Calculated properties

At the HISS level, an O-vacancy–2H complex near the interface of a HfO2/SiO2 bilayer on Si0.75Ge0.25(001) strained to Si (in amorphous SiO2, 1.3 Å from interface 1, where SiO2 meets the top (001) surface of Si0.75Ge0.25) (remark: one site in one model; not checked against measurements) shows a passivation reaction energy relative to H2 molecules, with the Fermi level at Si0.75Ge0.25 midgap (negative if exothermic) of -1.85 eV.
At the HSE level, a Si dangling bond (backed by two Si and one Ge) with added H near the interface of nitrided SiO2 on Si0.75Ge0.25(110) strained to Si (1.0 Å into the Si0.75Ge0.25 from interface 2) (remark: one site in one model; a lower structure may be missing; this method missed its lab check) shows a passivation reaction energy relative to H2 molecules, with the Fermi level at Si0.75Ge0.25 midgap (negative if exothermic) of -1.16 eV.